Fm-3m Pd(111) on Pnma PtSi(011), fit 3 was studied in r2SCAN+rVV10, where its work of separation equals 3.65 J/m², its shortest distance across equals 2.22 Å and its contact potential equals 0.327 eV.
hexagonal LaCu2(10-11) deposited on trigonal CaSb2O6(10-12) was studied in r2SCAN+rVV10 (remark: this method failed a lab check: work of separation), where its work of separation equals 3.27 J/m².
Within r2SCAN+rVV10, L12 HfIr3(100) deposited on orthorhombic Sr3Sn2O7(100) (remark: this method failed a lab check: work of separation) is found to have a work of separation of 2.35 J/m².
monoclinic Te2O5(001) deposited on tetragonal La2Pd2O5(110) was studied in r2SCAN+rVV10, where its work of separation equals 1.36 J/m² and its shortest distance across equals 2.08 Å.
Within r2SCAN+rVV10, triclinic HfZrO4(001) [baddeleyite (001)] deposited on orthorhombic GeAsSe(001) is found to have a work of separation of 0.510 J/m², a shortest distance across of 2.90 Å and an interface dipole of 0.721 eV.
Within r2SCAN+rVV10, cubic LaZn(110) deposited on CrB-type NiB(111) is found to have a work of separation of 2.98 J/m², a shortest distance across of 2.16 Å and a contact potential of -2.29 eV.
Pm-3m KTaO3(100) on Pm-3m SrTiO3(100) was studied in r2SCAN+rVV10, where its work of separation equals 1.16 J/m², its shortest distance across equals 2.03 Å and its interface dipole equals -2.65 eV.
Within r2SCAN+rVV10, tetragonal AlInP2(100) [zincblende (110)] deposited on rhombohedral RbTmS2(10-14) is found to have a work of separation of 0.759 J/m², a shortest distance across of 2.31 Å and an interface dipole of 1.65 eV.